With HSE06, we obtain for CaTi(BO3)2 (R-3, no. 148) a calculated min. direct gap of 4.91 eV and a calculated band gap with SOC of 4.91 eV.